HfO2/Si(001) interface with a nearby oxygen vacancy, 2.6 Å into the amorphous HfO2 from interface 2, the lower (001) face of Si against HfO2, at a site bonded to 3 Hf / r²SCAN (remark: one site in one model; one charge is only metastable; the glass itself may hold the carrier; the same calculation in HSE06 missed its lab check) / E(+1/0) − EV, with EV of Si 1.33 eV
gaseous AlF2, name: aluminium difluoride / PBE0-D3(BJ)//ωB97X-D3(BJ) (remark: not checked against measurements) / vertical ionization energy 9.70 eV / electron affinity (vertical) 1.64 eV / EA (adiabatic) 1.89 eV / vertical detachment energy of the anion 2.21 eV